{"formula": "interstitial O in amorphous In-Zn oxide (In:Zn = 2:1)", "case": "at a site where it rests at charge 0 as a peroxide ion, with O bonded to Zn at 2.02 Å, In at 2.31 Å, and O bonded to In at 2.12 Å, Zn at 2.15 Å, Zn at 2.16 Å", "xc": "DD-PBE0", "remark": "a learned potential made the glass; not checked against measurements, and a related check on crystals missed; one site in one model", "trap depth Ec − Et (0/-2) [eV]": 0.77, "trap level Et − Ev (0/-2) [eV]": 1.71}